DFT results

r²SCAN+rVV10 run on rhombohedral thulium carbodiimide, (01-12) surface finished: γ_surf = 0.7 J m⁻²
DFT-r2SCAN run on MnRh5Zn6 in Immm, No. 71, (001) surface finished: γ_surf = 1.8 J m⁻²
DFT-r2SCAN run on Ag6HgIn in Amm2, No. 38, (100) surface finished: γ_surf = 0.8 J m⁻²
r²SCAN+D4 run on 1T-titanium diselenide, (0001) surface finished: γ_surf = 0.1 J m⁻²
r²SCAN+rVV10 run on Ag3BiTe4 in P-1, (012) surface finished: γ_surf = 0.4 J m⁻²
r²SCAN+rVV10 run on RbPN2 in I-42d, No. 122, (110) surface finished: γ_surf = 1.2 J m⁻²
DFT-r2SCAN run on Ti6N in P-31m, (0001) surface finished: γ_surf = 2.4 J m⁻²
DFT-r2SCAN run on AgZnGaTe3 in C2221, No. 20, (011) surface finished: γ_surf = 0.3 J m⁻²
DFT-r2SCAN run on Y2IrGa8 in P4/mmm, No. 123, (001) surface finished: γ_surf = 0.8 J m⁻²
DFT-r2SCAN run on MnNi4Al3 in R-3m, (0001) surface finished: γ_surf = 2.1 J m⁻²
DFT-r2SCAN run on Mg2ScSbO6 in R3, No. 146, (2-1-16) surface finished: γ_surf = 1.7 J m⁻²
DFT-r2SCAN run on Mn2ScO4 in Imma, No. 74, (001) surface finished: γ_surf = 1.0 J m⁻²
DFT-PBEsol run on Zr3Si in P42/n, No. 86, (100) surface finished: γ_surf = 2.1 J m⁻²
DFT-r2SCAN run on Sr3Mg2O5 in Immm, No. 71, (001) surface finished: γ_surf = 0.8 J m⁻²
DFT-r2SCAN run on Hg8Zn7TiO16 in C2/m, No. 12, (01-15) surface finished: γ_surf = 0.4 J m⁻²
r²SCAN+rVV10 run on Sr3Cu4Ge4 in Immm, No. 71, (011) surface finished: γ_surf = 1.1 J m⁻²
DFT-r2SCAN run on m-lanthanum vanadate, (011) surface finished: γ_surf = 0.5 J m⁻²
DFT-r2SCAN run on TiGaAl2 in P4/mmm, No. 123, (212) surface finished: γ_surf = 1.2 J m⁻²
DFT-r2SCAN run on Ce2NiRh3 in R-3m, No. 166, (10-11) surface finished: γ_surf = 1.5 J m⁻²
DFT-r2SCAN run on Ta2MnFe3 in P63/mmc, No. 194, (11-23) surface finished: γ_surf = 2.9 J m⁻²
DFT-r2SCAN run on Ba3Ga3N5 in C2/c, (101) surface finished: γ_surf = 0.8 J m⁻²
r²SCAN+rVV10 run on Ca3SnSe4 in P4/mmm, (111) surface finished: γ_surf = 0.6 J m⁻²
DFT-r2SCAN run on Sr2Zn3As2O2 in I4/mmm, No. 139, (105) surface (remark: may be polar) finished: γ_surf = 0.9 J m⁻²
DFT-r2SCAN run on PdCd3 in I4/mmm, No. 139, (112) surface finished: γ_surf = 0.7 J m⁻²